Simulation summary

Q: What does r²SCAN give for (0001) cleavage with Ga replacing Ru atoms at the fracture plane in Ru (P6<sub>3</sub>/mmc, no. 194) (3.95 Ga atoms/nm² (1 per 4 primitive surface cells), charge-neutral supercell, cleaved between atomic layers 2.13 Å apart) (remark: r2SCAN probably overstates the clean faces' magnetism)?
A: The cohesive stress at a rigid separation of 0.25 Å is 29.1 GPa, the cohesive stress at a rigid separation of 0.45 Å is 33.7 GPa, the cohesive stress at a rigid separation of 0.54 Å is 34.1 GPa, the cohesive stress at a rigid separation of 0.65 Å is 33.5 GPa, the cohesive stress at a rigid separation of 0.9 Å is 29.2 GPa and the cohesive stress at a rigid separation of 1.4 Å is 17.9 GPa.

Q: What does r²SCAN give for (100) cleavage with Si replacing Cu atoms at the fracture plane in Cu (Fm-3m, no. 225) (3.92 Si atoms/nm² (1 per 4 primitive surface cells), charge-neutral supercell, cleaved between atomic layers 1.79 Å apart)?
A: The cohesive stress at a rigid separation of 2.2 Å is 4.31 GPa.

Q: What does r²SCAN give for (100) cleavage with Te replacing Mo atoms at the fracture plane in Mo (Im-3m, no. 229) (2.52 Te atoms/nm² (1 per 4 primitive surface cells), charge-neutral supercell, cleaved between atomic layers 1.58 Å apart) (remark: r2SCAN probably overstates the clean faces' magnetism)?
A: The cohesive stress at a rigid separation of 0.25 Å is 26.5 GPa, the cohesive stress at a rigid separation of 0.45 Å is 33.8 GPa, the cohesive stress at a rigid separation of 0.59 Å is 34.9 GPa, the cohesive stress at a rigid separation of 0.65 Å is 34.8 GPa, the cohesive stress at a rigid separation of 0.9 Å is 32.0 GPa and the cohesive stress at a rigid separation of 1.4 Å is 22.9 GPa.